crystal & symmetry & case & method & remark & defect formation energy [eV] \\
\hline
InGaZnO₄ & R3m & neutral O vacancy (V_O) (next to 3 Ga), vs. pure elements, 28 atoms/cell & PBE+D3 & doubtful: it includes the strain energy of another functional's geometry & 4.01 \\
hexagonal close-packed Ru & - & neutral lattice vacancy (V_Ru), vs. pure elements, 36 atoms/cell & MACE-MPA-0 (machine-learned potential) & - & 2.85 \\
Pt₂Al₃ & P3̄m1 & neutral Pt vacancy (V_Pt), supercell of 45 atoms, under aluminum-rich conditions & r2SCAN meta-GGA & - & 0.58 \\
Ga₂Al₃AsSb₄ & Cm & neutral Sb vacancy (V_Sb) (site 2 of 4), vs. pure elements, 30 atoms/cell & PET-OMat-S (machine-learned potential) & - & 2.73 \\
CoAg₂Al₃ & P3m1 & neutral Co-on-Ag antisite (Co_Ag) (next to 6 Ag, 3 Al and 3 Co), vs. pure elements, 24 atoms/cell & DFT (PBEsol) & - & 0.17 \\
pyrite-type PtSb₂ & - & neutral Sb-on-Pt antisite (Sb_Pt), supercell of 48 atoms, under antimony-rich conditions & r2SCAN meta-GGA & - & 1.34 \\
B1 ZnO & - & neutral Zn vacancy (V_Zn), supercell of 32 atoms, under oxygen-rich conditions & MACE-MPA-0 (machine-learned potential) & - & -0.01 \\
MgAg2 & C2/m & neutral Mg vacancy, 36-atom cell, Ag-rich & PET-MAD-S 1.6 (machine-learned potential) & - & 0.87 \\